Compound; Case; Functional; Remark; Result
the gas-phase reaction Sn(dmap)2 → Sn(dmap) + dmap; dmap: 1-dimethylamino-2-propoxo; PBE0-D3(BJ); not checked against measurements; "bond dissociation enthalpy at 298 K 365.5 kJ/mol; reaction entropy at 298 K and 1 bar 230 J/(mol K)"
gas-phase reaction InH2(NMe2) → InH2 + NMe2; -; PBE0-D3(BJ); not checked against measurements; "bond dissociation enthalpy at 298 K 253.0 kJ/mol; reaction entropy at 298 K and 1 bar 175 J/(mol K)"
gas-phase reaction NbO(NMe2)3 → NbO(NMe2)2 + NMe2; -; CCSD(T)//PBE0-D3(BJ); not checked against measurements; bond dissociation enthalpy at 298 K 350.8 kJ/mol
gas-phase reaction Hf(OMe)4(C2H4) → Hf(OMe)4 + C2H4; -; ωB97M-V//PBE0-D3(BJ); "not checked against measurements; a ligand is only loosely held"; "bond dissociation enthalpy at 298 K 11.5 kJ/mol; Gibbs energy of reaction at 298 K and 1 bar -19 kJ/mol; Gibbs energy of reaction at 500 K and 1 bar -44 kJ/mol; Gibbs energy of reaction at 700 K and 1 bar -68 kJ/mol"
gas-phase reaction Se(tBu)2 → Se(tBu) + tBu; -; ωB97M-V//PBE0-D3(BJ); -; "bond dissociation enthalpy at 298 K 230.1 kJ/mol; Gibbs energy of reaction at 298 K and 1 bar 169 kJ/mol; Gibbs energy of reaction at 500 K and 1 bar 127 kJ/mol; Gibbs energy of reaction at 700 K and 1 bar 86 kJ/mol"
gas-phase reaction CF3I → CF3 + I; -; ωB97M(2)//PBE0-D3(BJ); -; bond dissociation enthalpy at 298 K 222.7 kJ/mol
gas-phase reaction VOCl3 → VCl3 + O; -; r²SCAN-D4//PBE0-D3(BJ); not checked against measurements; bond dissociation enthalpy at 298 K 593.4 kJ/mol
the gas-phase reaction Ti(NMe2)3(OSiMe3) → Ti(NMe2)3 + OSiMe3; -; ωB97M(2)//PBE0-D3(BJ); not checked against measurements; bond dissociation enthalpy at 298 K 531.1 kJ/mol
gas-phase reaction Ga(OAc)3 → Ga(OAc)2 + OAc; -; r²SCAN-D4//PBE0-D3(BJ); not checked against measurements; bond dissociation enthalpy at 298 K 412.6 kJ/mol
gas-phase reaction AgCl(CNMe) → AgCl + CNMe; CNMe: methyl isocyanide; ωB97M-V//PBE0-D3(BJ); not checked against measurements; "bond dissociation enthalpy at 298 K 145.6 kJ/mol; Gibbs energy of reaction at 298 K and 1 bar 102 kJ/mol; Gibbs energy of reaction at 500 K and 1 bar 71 kJ/mol; Gibbs energy of reaction at 700 K and 1 bar 40 kJ/mol"
the gas-phase reaction InBr3(NH2Me) → InBr3 + MeNH2; -; r²SCAN-D4//PBE0-D3(BJ); this method missed its lab check; bond dissociation enthalpy at 298 K 127.0 kJ/mol
the gas-phase reaction ReCp(CO)2(CNMe) → ReCp(CO)(CNMe) + CO; CNMe: methyl isocyanide; CCSD(T)//PBE0-D3(BJ); "not checked against measurements; a ground state's spin is unsure"; bond dissociation enthalpy at 298 K 282.5 kJ/mol